Simulation summary

According to DFT-LDA, Ti6W3Co2Ni (space group Cmmm, #65) (remark: doubtful: it includes the strain energy of another functional's geometry) has an energy of mixing from Ti2WCo and Ti2WNi in the P4/mmm structure of -8.568 meV/atom.